DFT results

## tetragonal ScTiCu₄Al₂ (I4₁/amd), (110) surface, d_slab = 8.6 Å
HSE results
density of states within about 0.2 eV of the Fermi level: 0.408 states/eV per atom

## cubic MnCu₂Ga (Fm-3m), (110) surface, d_slab = 8.3 Å
r²SCAN results
density of states within about 0.2 eV of the Fermi level: 0.378 states/eV per atom
largest spin moment on one atom: 4.166 μB

## hexagonal Ti₂Ta (P6/mmm), (10-11) surface, d_slab = 9.1 Å
GGA-PBEsol results
remark: doubtful: the cells may differ in a second way, such as a distortion that only some of them made, so their differences needn't come from the stated change
density of states within about 0.2 eV of the Fermi level: 1.848 states/eV per atom

## RuIr4Co3 (P4/mmm), (110) surface, 5.6 Å film
vdW-DF-cx results
density of states within about 0.2 eV of the Fermi level: 1.849 states/eV per atom
spin polarisation near the Fermi level: -17.16 %
largest spin moment on one atom: 1.476 μB

## Mg3PtAu2 (P4/mmm), (110) surface, 4.5 Å film
HSE results
remark: doubtful
density of states within about 0.2 eV of the Fermi level: 0.419 states/eV per atom

## L10 VPt, (110) surface, d_slab = 17.0 Å
BEEF-vdW results
density of states within about 0.2 eV of the Fermi level: 1.010 states/eV per atom

## orthorhombic MgZrCo (Cmcm), (001) surface, d_slab = 11.9 Å
HSE results
density of states within about 0.2 eV of the Fermi level: 0.578 states/eV per atom

## tetragonal VW₄Si₃ (I4/mcm), (101) surface, d_slab = 6.4 Å
HISS results
density of states within about 0.2 eV of the Fermi level: 0.495 states/eV per atom

## orthorhombic Sc₃SeS₂ (Immm)
HSE results
density of states within about 0.2 eV of the Fermi level: 0.435 states/eV per atom

## Sc6RuCo (I4/mmm)
r²SCAN results
density of states within about 0.2 eV of the Fermi level: 0.642 states/eV per atom
spin polarisation near the Fermi level: 61.91 %
largest spin moment on one atom: 1.345 μB

## BaIrPdIn2 (P4/nmm)
DFT-LDA results
density of states within about 0.2 eV of the Fermi level: 0.546 states/eV per atom

## rhombohedral Mg₂LaAu₄Zn (R-3m), (10-10) surface, d_slab = 5.2 Å
HSE results
density of states within about 0.2 eV of the Fermi level: 0.402 states/eV per atom